Calculated properties

Compound	Space group	Case	Method	Remark	Result	lab value
monoclinic Ti2Nb3VN6	Cm, monoclinic	under biaxial strain of -3% in the (001) plane	PET-OMat-S (machine-learned potential)	-	strain energy 33.32 meV per atom; half-trace of the in-plane stress tensor (compression negative) -17.17 GPa	-
tetragonal Sr2InTaO6	I4/m, tetragonal	-	MACE-MPA-0 (machine-learned potential)	-	total energy with respect to the C2/m structure 4.45 meV per atom	-
trigonal Cs4Au6S5	P31m, trigonal	uniaxially strained by +1.5% along [0001]	DFT (PBEsol)	-	strain energy 0.166 meV per atom; longitudinal stress in uniaxial tension (+) or compression (−) 0.110 GPa	-
monoclinic Pd3Sn2Sb2	Cm, monoclinic	-	DFT (PBEsol)	-	average distance from the Pd site to its first coordination shell 2.814 Å	-
wurtzite BN	-	-	B3LYP	-	calculated bandgap 7.3 eV	BN (h-BN, P63/mmc): band gap = 6.1 eV
tetragonal ZrNbN2	P4/mmm, tetragonal	under biaxial strain of -3.6% in the (110) plane	DFT (PBE)	-	lowest q = 0 optical phonon frequency ν_opt (minus sign if imaginary) 119.4 1/cm	-
trigonal Zn2PCl	P3m1, trigonal	-	PET-OMat-S (machine-learned potential)	-	elastic stiffness constant C44 2.56 GPa; ν_VRH 0.356; polycrystalline longitudinal elastic wave velocity v_l 3.128 km s⁻¹; polycrystalline transverse sound velocity 1.479 km s⁻¹; elastic Debye temperature θ_D 171.1 K	-
Ga3AlAs4	P3m1	+1.5% biaxial strain in the (0001) plane	GFN1-xTB (tight binding)	-	volume per atom 24 Å³ per atom	-
marcasite-type FeP2	Pnnm	+4.5% biaxial strain in the (001) plane	DFT-LDA	-	volume per atom 13 Å³ per atom	-
tetragonal Cu2Co3Ni3	P4mm, tetragonal	-	MACE-MPA-0 (machine-learned potential)	without LO-TO splitting	highest Γ-point phonon frequency 254 1/cm	-
orthorhombic RuNbO4	Cmmm, orthorhombic	-	DFT (PBEsol)	-	volume per atom 11 Å³ per atom	-
Pb2NbRuO6	P4/mmm	-0.75% biaxial strain in the (001) plane	MACE-MPA-0 (machine-learned potential)	-	volume per atom 13 Å³ per atom	-